Calculated properties

- V2O5 (C2/m): r²SCAN nearest-neighbour bond length d(V–O) 1.57 Å
- AgZnNi₂F₈ (C2/m): r²SCAN+U one-dimensional rms displacement of Ag atoms at 0 K 0.037 Å, one-dimensional rms displacement of Zn atoms at 0 K 0.042 Å, one-dimensional rms displacement of Ni atoms at 0 K 0.041 Å, one-dimensional rms displacement of F atoms at 0 K 0.064 Å
- diindium triselenide (In₂Se₃) (P3̄m1), positive charge carriers (holes): r²SCAN with spin–orbit coupling (remark: The undoped crystal's own electrons and holes change the coefficient by 10 μV/K or more up to 10¹⁸ per cm³ at 300 K, up to 10²⁰ at 600 K and up to 10²⁰ at 900 K, and the second set's often at heavier doping and lower temperature too. Those values, of which some even have their sign reversed, hang on the gap, and on giving electrons and holes the same relaxation time. r2SCAN usually makes a gap too narrow. HSE06 gives these bands a gap of 0.60 eV) thermopower S with 1e+18 carriers/cm³ at 600 K -100 μV K⁻¹, thermopower S with 1e+19 carriers/cm³ at 600 K 58 μV K⁻¹, thermopower S with 1e+20 carriers/cm³ at 600 K 337 μV K⁻¹, thermopower S with 1e+21 carriers/cm³ at 600 K 165 μV K⁻¹
- Zn₄B₆O₁₃ (I4̄3m), electrons in the conduction band: HSE06 with spin–orbit coupling thermopower S with 1e+18 carriers/cm³ at 600 K -528 μV K⁻¹, thermopower S with 1e+19 carriers/cm³ at 600 K -332 μV K⁻¹, thermopower S with 1e+20 carriers/cm³ at 600 K -151 μV K⁻¹, thermopower S with 1e+21 carriers/cm³ at 600 K -40 μV K⁻¹
- BaVN₂ (Cmce), evaluated at temperature T = 600 K: r²SCAN κ-weighted median phonon group velocity for transport along the least conductive direction 1.9 km/s, median phonon scattering time for heat-carrying modes in the direction of poorest heat conduction 4.7 ps
- Li₂SnTeO₆ (Pnn2): r²SCAN maximum phonon wavenumber 785 cm^-1, highest longitudinal-optic mode frequency at the Brillouin zone centre 785 cm^-1, phonon band center 393 cm^-1, Debye temperature from the mean phonon frequency 755 K, max. phononic bandgap width 24 cm^-1, zero-point energy correction 73.2 meV/atom
- AgAsSe₃F₆ (C2/m), positive charge carriers (holes): r²SCAN with spin–orbit coupling (PF/τ)_max (300 K) 6.1 ×10¹⁰ W/(m K² s), (PF/τ)_max (600 K) 12 ×10¹⁰ W/(m K² s), (PF/τ)_max (900 K) 19 ×10¹⁰ W/(m K² s)
- BaCa3Si10O6N12 (P1): r²SCAN (remark: signs depend on the cell's orientation) frequency-doubling coefficient d13 -1.15 pm/V, frequency-doubling coefficient d11 1.05 pm/V, frequency-doubling coefficient d33 0.77 pm/V, frequency-doubling coefficient d14 -0.61 pm/V, frequency-doubling coefficient d32 0.49 pm/V, frequency-doubling coefficient d31 0.48 pm/V
- Cs₃ZnH₅ (I4/mcm), positive charge carriers (holes): r²SCAN with spin–orbit coupling thermopower S with 1e+18 carriers/cm³ at 900 K 618 μV K⁻¹, thermopower S with 1e+19 carriers/cm³ at 900 K 420 μV K⁻¹, thermopower S with 1e+20 carriers/cm³ at 900 K 230 μV K⁻¹, thermopower S with 1e+21 carriers/cm³ at 900 K 79 μV K⁻¹
- Ba₂HgS₅ (Pnma): HSE ion-clamped dielectric constant 4.76, refractive index (RI) 2.18, double refraction 0.123, reflectivity below the band gap 0.138, electronic polarisability 29.1 Å³ per formula unit
- Zr₂FeNiSb₂ (R3m): r²SCAN maximum phonon wavenumber 303 cm^-1, highest longitudinal-optic mode frequency at the Brillouin zone centre 302 cm^-1, phonon band center 182 cm^-1, Debye temperature from the mean phonon frequency 350 K, max. phononic bandgap width 0 cm^-1, zero-point energy correction 33.9 meV/atom
- ScNi (Pm3̄m), 2p core orbital of nickel, reference: NiAl, in space group 221: r²SCAN core-level binding energy referenced to the Fermi level 852.47 eV, core-level binding energy shift -0.33 eV, initial-state shift -0.07 eV, final-state contribution to the CLS -0.26 eV